* triclinic ZrMn₃ (#1): DFT (r2SCAN) bare plasma frequency ωpl 0.95 eV, vF,rms 0.85 ×10⁵ m/s, interconnect figure of merit ρλ 50.6 ×10⁻¹⁶ Ω m², plasma frequency along the direction where it is lowest 0.85 eV, largest principal plasma frequency 1.09 eV, product of resistivity and electron mean free path along the most favourable axis 39.5 ×10⁻¹⁶ Ω m²
* La8SnBi3Te4 (R-3m): r2SCAN+rVV10 bare plasma frequency ωpl 3.49 eV, vF,rms 6.50 ×10⁵ m/s, interconnect figure of merit ρλ 26.7 ×10⁻¹⁶ Ω m², plasma frequency along the direction where it is lowest 3.46 eV, largest principal plasma frequency 3.55 eV, product of resistivity and electron mean free path along the most favourable axis 26.2 ×10⁻¹⁶ Ω m²